According to derived from strained cells' stresses (r²SCAN+rVV10), rhombohedral ordered Sn$_{0.5}$Ge$_{0.5}$Te (space group R3m) (temperature: 600, bands: hse06, carriers: holes, doping: 19) has a speed of longitudinal sound of 3.3 km/s.
According to derived from strained cells' stresses (r²SCAN+rVV10), rhombohedral ordered GeTe$_{0.5}$Se$_{0.5}$ (space group R3m) (temperature: 600, bands: hse06, carriers: holes, doping: 19) has a speed of longitudinal sound of 3.2 km/s.